Simulation summary

Calculations on NH3 adsorbed on α-cristobalite SiO2(101) with 4.9 Si-CH3 per nm² (coverage 0.61 per nm², intact) with r2SCAN+rVV10 (remark: not checked against measurements) yield an adsorption energy E_ads (negative = exothermic) of -0.27 eV.